Calculated properties

DFT (r2SCAN) predicts that the (201) face of Ca4Ga6O14 (Cmc21, no. 36) has an E_surf of 1.20 J m-2.

DFT (r2SCAN) predicts that the (211) face of LaN8Y7 (Fm-3m, no. 225) has an E_surf of 2.25 J m-2.

DFT (r2SCAN) gives the (11-28) surface of CaTbPd2P2 (P63/mmc) an E_surf of 1.16 J m-2.

DFT (r2SCAN) gives the (11-1) face of Ba16HfO40OsW6 (P1, no. 1) (remark: may be polar) an E_surf of 0.58 J m-2.